P21/c Hf0.5Zr0.5O2 with 12.5% of the cations replaced by Sc and 6.25% by Mo, fully relaxed Hf13Zr13Sc4Mo2O64 supercell, one special quasi-random structure
functional: r²SCAN+rVV10
average Born effective charge of Sc: 4.01 e
average Born effective charge of Hf: 5.27 e
average Born effective charge of Zr: 5.29 e
average Born effective charge of Mo: 6.34 e
average Born effective charge of O: -2.59 e